15R-SiC (R3m) was studied in DFT (r2SCAN) (remark: signs depend on the cell's orientation), where its electro-optical coefficient r51 equals 0.29 pm/V, its electro-optical coefficient r33 equals -0.21 pm/V and its electro-optical coefficient r22 equals -0.09 pm/V.